{"compound": "tantalum nitride (100)–single-layer zirconium disulfide interface", "method": "r2SCAN+rVV10", "unrelaxed work of separation [J/m²]": 2.146, "spacing [Å]": 2.488, "work function of the contact [eV]": 3.133, "change of vacuum level on adding the sheet [eV]": 2.064}
{"compound": "PdCu3(100)/cubic praseodymium(III) oxide (100) stack", "method": "r2SCAN+rVV10 with HSE06 band edges", "remark": "this method failed a lab check: a barrier's change between two metals on one substrate; 4f levels left out", "electron barrier [eV]": 2.10, "hole barrier [eV]": 2.95}